eta-AuSn4 (space group Ccce), +5.4% shear strain between [001] and [100] by vdW-DF3-opt2 → density of states within about 0.2 eV of the Fermi level 0.453 states/eV per atom
ordered In$_{2}$Si$_{0.5}$Ge$_{0.5}$S$_{5}$ (space group No. 1) by r²SCAN → volume 28.0 Å³/atom
Ti2Mo2N3 (space group I4/mmm) by PET-OMat-S (machine-learned potential) → shear modulus (Hill average) 158.1 GPa, Young's modulus (Hill average) 397.1 GPa, elastic constant C11 554.4 GPa, elastic constant C12 105.0 GPa, elastic constant C13 137.3 GPa, elastic constant C33 571.1 GPa
VCuO2 (space group P63/mmc), on the lattice of ScCuO2 by AM05 → density of states within about 0.2 eV of the Fermi level 1.120 states/eV per atom, spin polarisation near the Fermi level 100 %, largest spin moment on one atom 1.894 μB
SbNO$_{2}$F$_{6}$ (space group No. 65), at 2 GPa by rev-vdW-DF2 → median energy of the optical transitions 9.313 eV
URh₂Ge₂ (space group No. 139) by HSE12s → calculated band gap 0.00 eV; vs expt.: URh2Ge2 (phase not stated): band gap = 0 eV (a metal, no gap)
TaPt$_{2}$Cu (space group No. 123) by r²SCAN → density 17.73 g/cm³, mean distance to the nearest neighbour 2.692 Å, lattice constant a 2.852 Å, lattice constant c 7.310 Å, mean distance from the Pt site to its 12 nearest neighbours 2.765 Å
Cd$_{6}$STe$_{5}$ (space group No. 156) by M06-2X → onset of strong absorption (10 per μm) 4.614 eV, reflectance at 589 nm 15.32 %, refractive index at 589 nm 2.286, extinction coefficient at 589 nm 0.000, refractive index at 193 nm 3.359, extinction coefficient at 193 nm 1.462